Calculations on an In atom occupying a Ge lattice site in ordered MgGeP0.5As1.5 in C2, no. 5 (1 out of 8) with HSE (remark: doubtful: it includes the strain energy of another functional's geometry) yield a substitution energy of 0.74 eV.

Calculations on the Hf6NiSe2(10-10) surface in P-62m, no. 189 (slab thickness = 6.3 Å) with r²SCAN yield a surface energy of 1.34 J/m2.

Calculations on ordered Mg0.625Cd0.125Hg0.25Se in Cm, no. 8 with r²SCAN yield a volume of 27.4 Å³/atom.

Calculations on a neutral B interstitial in Mg2PtPd3 in Cmmm (36-atom cell) with r²SCAN+D3(BJ)-ATM yield a density of states within about 0.4 eV of the Fermi level of 0.402 states/eV per atom.